Mo2Ga2C in P63/mmc, dilute N solute on C's site by DFT-r2SCAN (remark: with a chemical potential of -0.13 eV for the replaced atom) → enthalpy of dissolution of the solute from its elemental form -0.26 eV
β-Ga2O3, Zn_{Ga}–C_{O} center by DFT-r2SCAN (remark: the host may rearrange around C_O–Zn_Ga(+5); C_O–Zn_Ga(+5) may not be converged) → (+5/+3) level relative to the valence band maximum 0.79 eV
Nd10S19 in P42/n, F on S's site, site 8g at 0.05 0.15 0.56 by DFT-HSE06 (remark: 4f levels left out) → (+1/0) level relative to the valence band maximum 1.17 eV, donor ionization energy (+1/0) 0.02 eV
ordered Hg0.5Zn0.5S in P-4m2, no. 115, small electron polaron by DFT-r2SCAN (remark: no self-trapped carrier was found) → EST 0.00 eV
ZnAlAsSe in R3m, no. 160, V_{As} by DD-RSH-CAM (remark: further charges may be stable) → (+3/+1) level relative to the valence band maximum 0.84 eV, (+3/+1) level's depth below the conduction band minimum 2.00 eV, (+1/−1) level relative to the valence band maximum 1.46 eV, (+1/−1) level's depth below the conduction band minimum 1.38 eV, (−1/−3) level relative to the valence band maximum 2.67 eV, (−1/−3) level's depth below the conduction band minimum 0.16 eV
NpCl3F in C2/m, no. 12 by r2SCAN+rVV10 → dNN(Np–F) 2.00 Å, dNN(Np–Cl) 2.68 Å
AlTi7N8 in Fm-3m, no. 225, dilute Co dopant by DFT-r2SCAN (remark: it replaces Al) → heat of solution ΔH_sol at the solubility limit -0.20 eV, ΔV on adding the solute 1.4 Å³ per solute atom, magnetic moment m of the solute 2.0 μ_B
bulk 2H-MoS2 in P6_3/mmc, no. 194, interstitial Zn diffusion, q = 0 by DFT-HSE06 → Em in the (0 0 1) plane 0.94 eV
Mg4Pd3Au in R-3m, (10-11) surface, ending in half a plane of Au over Mg by DFT-r2SCAN → work function Φ 3.9 eV
C in Fd-3m, As on C's site next to Sn on C's site by DFT-HSE06 (remark: As_C–Sn_C(0) may not be converged; shallow levels aren't counted) → minimum stable charge 0 e
Ba8AgBi5 in I-4, (100) surface, ending in half a plane of AgBi over 2 Ba by r2SCAN+rVV10 → perpendicular relaxation of the outermost silver atoms away from the slab's central plane -0.25 Å, perpendicular relaxation of the outermost bismuth atoms away from the slab's central plane 0.01 Å
NaErCl4 in P2/c, no. 13, (100) face, terminated by half a plane of Na, with Cl beneath by r2SCAN+rVV10 → perpendicular relaxation of the outermost sodium atoms away from the slab's central plane -0.75 Å